crystal  symmetry  theory  energy of mixing from In2PSb and Ga2PSb in the P-4m2 structure [meV/atom]
In3GaP2Sb2  Fmm2  PBE+D3(BJ)  5.586